First-principles data

CdSO3 in P2_1/c, no. 14 | r²SCAN | hydrogenic donor binding energy: 282.5 meV | hydrogenic donor radius: 3.5 Å | static dielectric constant for point-charge screening: 8.1
rock-salt GaN in Fm-3m | r²SCAN | hydrogenic donor binding energy: 1.4 meV | hydrogenic donor radius: 95.5 Å | static dielectric constant for point-charge screening: 52.5
Cd2Mg2Te3Se in P-4m2, no. 115 | r²SCAN+rVV10 | hydrogenic donor binding energy: 28.4 meV | hydrogenic donor radius: 29.2 Å | static dielectric constant for point-charge screening: 8.7